Computed values

At the r2SCAN with spin–orbit coupling level, free holes in cubic perovskite SrZrO3 shows a peak relaxation-time-normalized power factor at room temperature of 33 ×10¹⁰ W/(m K² s), a peak relaxation-time-normalized power factor at 600 K of 66 ×10¹⁰ W/(m K² s) and a peak relaxation-time-normalized power factor at 900 K of 95 ×10¹⁰ W/(m K² s).
At the HSE06 with spin–orbit coupling level, CB electrons in Ca2PtSnO6 [P2_1/c] shows a peak relaxation-time-normalized power factor at room temperature of 13 ×10¹⁰ W/(m K² s), a peak relaxation-time-normalized power factor at 600 K of 35 ×10¹⁰ W/(m K² s) and a peak relaxation-time-normalized power factor at 900 K of 56 ×10¹⁰ W/(m K² s).
According to r2SCAN with spin–orbit coupling, CB electrons in MgCrO4 [C2/m] (remark: The electrons are so heavy that they may hop rather than move in bands, which the calculation assumes) has a peak relaxation-time-normalized power factor at room temperature of 9.1 ×10¹⁰ W/(m K² s), a peak relaxation-time-normalized power factor at 600 K of 9.7 ×10¹⁰ W/(m K² s) and a peak relaxation-time-normalized power factor at 900 K of 9.5 ×10¹⁰ W/(m K² s).
According to r2SCAN with spin–orbit coupling, CB electrons in ordered BaTe0.5Se2.5 [Cm] (remark: The undoped crystal's own electrons and holes change the coefficient by 10 μV/K or more up to 10¹⁸ per cm³ at 600 K and up to 10¹⁹ at 900 K, and the second set's often at heavier doping and lower temperature too. Those values hang on the gap, and on giving electrons and holes the same relaxation time. r2SCAN usually makes a gap too narrow. HSE06 gives these bands a gap of 0.99 eV) has a maximum S²σ/τ at room temperature for abs(S) ≥ 100 μV/K of 6.3 ×10¹⁰ W/(m K² s) and a maximum S²σ/τ at 600 K for abs(S) ≥ 100 μV/K of 66 ×10¹⁰ W/(m K² s).